DFT results

Calculations on electron carriers in Ba2Zn2Bi2O in P63/mmc, hexagonal with r²SCAN+SOC (remark: The undoped crystal's own electrons and holes change the coefficient by 10 μV/K or more up to 10¹⁸ per cm³ at 300 K, up to 10¹⁹ at 600 K and up to 10¹⁹ at 900 K, and the second set's often at heavier doping and lower temperature too. Those values hang on the gap, and on giving electrons and holes the same relaxation time. r2SCAN can close a real gap. HSE06 gives these bands a gap of 0.02 eV) yield a Seebeck coefficient at 900 K (doping 1e+18 per cm³) of -83 μV/K, a Seebeck coefficient at 900 K (doping 1e+19 per cm³) of -144 μV/K and a Seebeck coefficient at 900 K (doping 1e+20 per cm³) of -183 μV/K. Calculations on electron carriers in BaTaSbO6 in P-31c, trigonal with HSE06+SOC yield a Seebeck coefficient at 900 K (doping 1e+18 per cm³) of -659 μV/K, a Seebeck coefficient at 900 K (doping 1e+19 per cm³) of -461 μV/K, a Seebeck coefficient at 900 K (doping 1e+20 per cm³) of -263 μV/K and a Seebeck coefficient at 900 K (doping 1e+21 per cm³) of -77 μV/K.